{"compound": "amorphous ternary oxide containing gallium and zinc in a mole ratio of 2 to 1", "system": "Ga atom (bonded to 4 O at 1.82 to 1.86 Å) (the 2nd highest in coupling of 4 such), no defects, quench #8", "method": "r²SCAN with semicore states", "remark": "such values missed their lab check; a learned potential made the glass", "C_Q(⁷¹Ga) [MHz]": 13.3}
{"compound": "amorphous ternary oxide containing gallium and zinc in a mole ratio of 5 to 1", "system": "Ga atom (bonded to 4 O; 3.04 Å from the defect) (the lower in coupling of 2 such) at an O vacancy holding two H (charge 0; as two H on metals; the missing O was bonded to 3 Ga; nearest metals Ga at 1.8 Å, Ga at 2.1 Å, Ga at 2.2 Å, Ga at 3.1 Å and Zn at 3.4 Å)", "method": "HSE06 on r²SCAN geometries", "remark": "such values missed their lab check; a learned potential made the glass; the sign means little, as η is near 1", "C_Q(⁷¹Ga) [MHz]": 10.3}
{"compound": "amorphous ternary oxide containing indium and gallium in a mole ratio of 1 to 5", "system": "Ga atom (neighbours O at 1.79, 1.79, 1.87 and 1.94 Å; nearest metal Ga at 2.69 Å; 2.29 Å from the defect) at interstitial H (charge +1; as a hydroxyl; nearest metals Ga at 2.3 Å, Ga at 2.5 Å, In at 2.5 Å, Ga at 2.6 Å and Ga at 3.0 Å)", "method": "r2SCAN", "remark": "such values missed their lab check; a learned potential made the glass", "C_Q(⁷¹Ga) [MHz]": 30.9, "electric field gradient asymmetry parameter": 0.56}
{"compound": "amorphous Ga₂O₃ (a-Ga₂O₃)", "system": "Ga atom (bonded to 5 O; 4.00 Å from the defect) at an O vacancy holding one H (charge -1; as H on metal; the missing O was bonded to 3 Ga; nearest metals Ga at 1.6 Å, Ga at 1.9 Å, Ga at 2.1 Å, Ga at 3.2 Å and Ga at 3.4 Å)", "method": "LAK on r²SCAN geometries", "remark": "such values missed their lab check; a learned potential made the glass; metals trap two of the electrons", "C_Q(⁷¹Ga) [MHz]": -10.9}
{"compound": "amorphous In-Ga oxide (In:Ga = 1:2)", "system": "Ga atom (with a share of the trapped electrons; neighbours O at 1.89, 1.90 and 1.90 Å; nearest metal In at 2.70 Å; 1.47 Å from the defect) at an O vacancy (charge 0; the missing O was bonded to 1 In and 2 Ga; nearest metals Ga at 1.5 Å, In at 1.5 Å, Ga at 2.5 Å, Ga at 3.3 Å and In at 3.4 Å)", "method": "HSE06 on r²SCAN geometries", "remark": "such values missed their lab check; a learned potential made the glass", "C_Q(⁷¹Ga) [MHz]": -16.0, "electric field gradient asymmetry parameter": 0.57}
{"compound": "amorphous ternary oxide containing gallium and zinc in a mole ratio of 1 to 1", "system": "Ga atom (bonded to 4 O at 1.80 to 1.89 Å), no defects, quench #8", "method": "r²SCAN with semicore states", "remark": "such values missed their lab check; a learned potential made the glass", "C_Q(⁷¹Ga) [MHz]": -18.1}
{"compound": "a-InGaZnO (In:Ga:Zn = 2:1:3)", "system": "Ga atom (bonded to 4 O; 3.06 Å from the defect) at an O vacancy holding one H (charge -1; as H on metal; the missing O was bonded to 2 In, 1 Ga and 1 Zn; nearest metals In at 1.8 Å, In at 2.2 Å, Ga at 2.4 Å, Zn at 2.8 Å and Zn at 3.4 Å)", "method": "LAK on r²SCAN geometries", "remark": "such values missed their lab check; a learned potential made the glass; it may ionize in a larger cell; metals trap two of the electrons, and in HSE06 such forms are almost never as stable as charge +1; includes a lasting rearrangement of the glass", "C_Q(⁷¹Ga) [MHz]": -9.2}
{"compound": "amorphous Ga-Zn oxide (Ga:Zn = 1:5)", "system": "Ga atom (bonded to 4 O; 3.80 Å from the defect) at an O vacancy holding one H (charge +1; as H on metal; the missing O was bonded to 1 Ga and 2 Zn; nearest metals Zn at 1.7 Å, Zn at 1.8 Å, Ga at 2.9 Å, Zn at 3.0 Å and Zn at 3.5 Å)", "method": "HSE06 on r²SCAN geometries", "remark": "such values missed their lab check; a learned potential made the glass", "C_Q(⁷¹Ga) [MHz]": 23.3}
{"compound": "amorphous ternary oxide containing gallium and zinc in a mole ratio of 1 to 2", "system": "Ga atom (bonded to 5 O at 1.84 to 2.14 Å), no defects, quench #5", "method": "LAK on r²SCAN geometries", "remark": "such values missed their lab check; a learned potential made the glass", "C_Q(⁷¹Ga) [MHz]": -23.7}
{"compound": "amorphous In-Ga oxide (In:Ga = 1:1)", "system": "Ga atom (bonded to 5 O; 3.52 Å from the defect) at an O vacancy holding one H (charge -1; as H on metal; the missing O was bonded to 2 In and 2 Ga; nearest metals Ga at 1.9 Å, In at 2.1 Å, In at 2.2 Å, Ga at 2.3 Å and Ga at 3.6 Å)", "method": "HSE06 on r²SCAN geometries", "remark": "such values missed their lab check; a learned potential made the glass; metals trap two of the electrons, and in HSE06 such forms are almost never as stable as charge +1", "C_Q(⁷¹Ga) [MHz]": -17.1}
{"compound": "amorphous In-Ga oxide (In:Ga = 2:1)", "system": "Ga atom (bonded to 6 O; 3.94 Å from the defect) at an O vacancy (charge 0; the missing O was bonded to 2 In and 2 Ga; nearest metals In at 1.7 Å, Ga at 1.7 Å, In at 2.1 Å, Ga at 2.9 Å and Ga at 3.6 Å)", "method": "r2SCAN", "remark": "such values missed their lab check; a learned potential made the glass; includes a lasting rearrangement of the glass", "C_Q(⁷¹Ga) [MHz]": 21.4, "electric field gradient asymmetry parameter": 0.38}
{"compound": "a-InGaZnO (In:Ga:Zn = 4:1:1)", "system": "Ga atom (with a share of the trapped electrons; neighbours O at 1.91, 1.92 and 1.95 Å; nearest metal In at 2.82 Å; 2.52 Å from the defect) at an O vacancy holding one H (charge -1; as H on metal; the missing O was bonded to 2 In, 1 Ga and 1 Zn; nearest metals Zn at 2.0 Å, In at 2.2 Å, In at 2.3 Å, Ga at 2.5 Å and Ga at 3.3 Å)", "method": "LAK on r²SCAN geometries", "remark": "such values missed their lab check; a learned potential made the glass; it may ionize in a larger cell; metals trap two of the electrons, and in HSE06 such forms are almost never as stable as charge +1; the sign means little, as η is near 1", "C_Q(⁷¹Ga) [MHz]": 14.1, "electric field gradient asymmetry parameter": 0.92}